First-principles data

Compound  Space group  System  Method  Remark  Result
LaLiSn2  Cmcm  at the r2SCAN equilibrium geometry, lattice constants ordered c < a < b  LAK + Boltzmann transport with a constant mean free path  not checked against measurements  [ρ(B) − ρ(0)]/ρ(0) (orbital, B ⊥ J, mean of three axes, Bλ = 100 T nm) 4.0 %; [ρ(B) − ρ(0)]/ρ(0) (orbital, B ⊥ J, mean of three axes, Bλ = 1000 T nm) 82 %; longitudinal orbital MR (three-axis average, field × mean free path = 100 T nm) 3.2 %; longitudinal orbital MR (three-axis average, field × mean free path = 1000 T nm) 44 %
4H-SiC(000-1) with all other sites capped by H  -  reaction SiH4(g) → SiH3* + H* (dissociative adsorption) at two neighbouring top atoms (bare C and bare C), slab model with a 0.98 nm² lateral cell  r2SCAN+rVV10  its electronic state is in doubt  change in activation energy on including ZPE, with the adsorbed state as the initial state -0.05 eV; zero-point energy correction to the transition-state energy relative to the separated reactants -0.02 eV
gas-phase ion-pair formation e⁻ + Ru(dmbd)(CO)3 → Ru(dmbd)(CO)2⁻ + CO⁺ + e⁻  -  dmbd: 2,3-dimethylbutadiene  PBE0-D3(BJ)//ωB97X-D3(BJ)  not checked against measurements  thermodynamic energy threshold E_thr at 0 K 14.59 eV
dissociation of gas-phase TiBr4⁺ into TiBr3⁺ and Br  -  -  ωB97M-V//ωB97X-D3(BJ)  not checked against measurements  fragmentation energy at 0 K 1.46 eV
cubic Y2O3  Ia-3  interstitial H, charge 0, spin 1/2, about C3 symmetry, nucleus: O with 4 Y at 2.26 to 2.32 Å and 1 H at 2.44 Å, 2.44 Å from the atom with the most spin, mean of 3 alike  r2SCAN on HSE06 geometries  this charge is never the stable one; in a test radical the isotropic part was over 25% off the all-electron value  a_iso(¹⁷O) -22.2 MHz; ¹⁷O dipolar hyperfine coupling T (A∥ = a_iso + 2T) -13.0 MHz
amorphous In-Ga-O with In:Ga = 1:1  -  O atom (neighbours Ga at 1.87 Å (which has 4 O), In at 2.12 Å (5 O), In at 2.13 Å (4 O); 2.33 Å from the defect) at an O vacancy (charge +1; the missing O was bonded to 2 In and 1 Ga; nearest metals Ga at 1.7 Å, In at 1.9 Å, In at 2.7 Å, Ga at 3.1 Å and Ga at 3.2 Å)  DFT (r2SCAN)  not checked against measurements; a learned potential made the glass; this form is never the stable one in HSE06  ¹⁷O isotropic hyperfine coupling constant -47.0 MHz; ¹⁷O HFC tensor principal value of least magnitude -34.7 MHz; intermediate-magnitude principal value of the ¹⁷O hyperfine tensor -35.0 MHz; largest-magnitude principal value of the ¹⁷O hyperfine tensor -71.2 MHz
isolated system of one neutral lead atom and one neutral bismuth atom  -  state: lowest found, ratio: interaction energy / unscreened nuclear repulsion energy  scalar-relativistic r2SCAN  not checked against measurements; lacks spin-orbit coupling, which matters here  screening function at an interatomic distance of 1.2 Å 0.00230; screening function at an interatomic distance of 1.3 Å 0.00162; screening function at an interatomic distance of 1.4 Å 0.00114; screening function at an interatomic distance of 1.5 Å 0.000803; screening function at an interatomic distance of 1.6 Å 0.000560; screening function at an interatomic distance of 1.8 Å 0.000257
amorphous In-Ga-Zn oxide (In:Ga:Zn = 1:1:4)  -  O atom (bonded to 1 Ga and 2 Zn; 1.71 Å from the defect) at interstitial H (charge +1; as a hydroxyl; nearest metals Zn at 2.3 Å, Ga at 2.5 Å, Zn at 2.5 Å, In at 2.6 Å and Zn at 2.9 Å)  HSE06 on r2SCAN geometries  such values missed their lab check; a learned potential made the glass; includes a lasting rearrangement of the glass  ¹⁷O NMR quadrupolar coupling parameter C_Q 4.33 MHz
ligand exchange [Sr(H2O)9]²⁺ + H3SiO4⁻ ⇄ [Sr(H3SiO4)(H2O)6]⁺ + 3 H2O in aqueous medium  -  ligand, in any protonation state: silicate  PBE0-D3(BJ)/SMD//B3LYP-D4 with no outer waters  the same calculation in ωB97M-V/SMD missed its lab check; the method's mean absolute error on like measurements is 8.8 log units  log10 of the complex formation constant at 25 °C 6.3
a free-standing (011) film of 8 cation layers cut from polar orthorhombic (Pca21) ZrO2  -  polar axis c, with 1 NH3 taken up on each face per 38 Å² cell  one-shot HSE06 on r2SCAN+rVV10 orbitals and geometries  not checked against measurements; it may have no barrier to the lower form; sensitive to the arrangement of H; only metastable; the k-mesh can miss a band edge  ionization energy at the positive polar face 4.46 eV; IE of the P⁻ face 6.40 eV; depth of the conduction band minimum below the vacuum level of the positive polar face 1.39 eV; electron affinity (EA) on the face with negative polarisation charge 3.33 eV; theoretical band gap Eg (counting any surface states) 3.08 eV
bare Ni(111) following sulfur adsorption, 14.4 × 10¹⁴ cm⁻² S added  -  periodic surface cell, 0.62 nm² in area  r2SCAN+rVV10  a rebuilt layer, which a real surface needn't reach  average Bader atomic charge before the modification, for lifted surface Ni bonded to 3 of the added S -0.04 e; mean Bader charge after the modification, lifted surface Ni bonded to 3 S of the added atoms 0.43 e; Ni–Ni distance prior to modification, averaged over the intact back bonds of a lifted surface Ni that ends up bound to 3 added S 2.450 angstrom; bond length d_avg after modification (unbroken backbonds to Ni neighbors, lifted surface Ni coordinated to 3 added S) 2.610 angstrom
diamond cubic Si  -  N–As defect pair (N_i–As_Si), in the q = 0 charge state  DFT (r2SCAN)  such values missed their lab check; one k-point can split like atoms by about 0.3 eV; the frozen core may make Si's shifts 10 to 20% too large  defect-induced change in the 2p binding energy of one silicon atom 4.2 Å from the center of the defect (initial-state model, relative to the perfect crystal) 0.20 eV; defect-induced change in the 2p binding energy of one silicon atom 4.4 Å from the center of the defect (initial-state model, relative to the perfect crystal) -0.07 eV; Si 2p ΔBE (initial state, defective minus perfect crystal, 2-atom average at 4.8 Å from the defect center) -0.26 eV; defect-induced change in the 2p binding energy of one silicon atom 5.5 Å from the center of the defect (initial-state model, relative to the perfect crystal) 0.02 eV
(110) SrTiO3/LaAlO3 perovskite SL  -  1 and 1 cation planes in turn, stress-free, space group Pmma, pseudocubic axes a ≤ b  DFT-LDA  the same calculation in PBEsol on the r2SCAN+rVV10 structure missed its lab check; its symmetry isn't settled  electronic dielectric constant along a 5.23; ε^∞_bb 5.23; high-frequency dielectric constant along c 5.34
amorphous In-Ga-Zn oxide (In:Ga:Zn = 5:1:6)  -  Zn atom (with a share of the trapped electrons; neighbours O at 1.94, 1.96 and 2.03 Å; nearest metal In at 2.64 Å; 2.23 Å from the defect) at an O vacancy (charge 0; the missing O was bonded to 2 In and 2 Zn; nearest metals In at 1.4 Å, Zn at 2.2 Å, Zn at 2.6 Å, Zn at 2.6 Å and In at 2.7 Å)  HSE06 ΔSCF on r2SCAN geometries  not checked against measurements; a learned potential made the glass  Zn 2p core-level binding energy shift relative to the Zn average in the defect-free film 0.10 eV
wurtzite GaN  P63mc  Rh on Ga's site, charge +2, no free-carrier scattering, 1e20 defects/cm³, averaged over directions  HSE06 (partly with r2SCAN force constants) + T-matrix and Boltzmann transport  the same calculation in r2SCAN missed its lab check on dopants that give free carriers; the defect's scattering is probably a little low; from a small supercell, whose images affect the defect strongly  κ_lat(200 K) 213 W/(m·K); κ_lat(400 K) 102 W/(m·K); κ_lat(600 K) 70.3 W/(m·K)
one Mn atom on free-standing monolayer 1T-TiS2 with one S vacancy in the upper face  -  where it lands from above  r2SCAN+rVV10  this method missed its lab check  height relative to the layer mid-plane (negative below) 2.34 angstrom